formula  symmetry  method  total energy with respect to the rutile-type structure [meV/atom]
fluorite-type SnO₂  Fm3̄m, cubic  MACE-MPA-0 (machine-learned potential)  216.8
β-cristobalite SiO₂  I4̄2d, tetragonal  revPBE  -125.9